DFT results

Task: estimate the PBEsol ΔSCF on r²SCAN+rVV10 geometries result for a surface Ti atom (bonded to 5 N, and to Cl of the adsorbate; 0.1 Å below the adsorbate-free surface's top heavy atom; one of 2 alike) beside the adsorbed product of the step HfCl3* → HfCl2* + Cl* (earlier: HfCl4 dissociates at its bond to Cl) on bare TiN (100) substrate (adsorbate coverage of 0.86 per nm²) (remark: its lab check passed, but had no case like this; its calibration, in a metal, may not carry over; the product may have lower forms).
Answer: core-level Ti 2p3/2 binding energy (from the Fermi level, calibrated to one measured line) 454.79 eV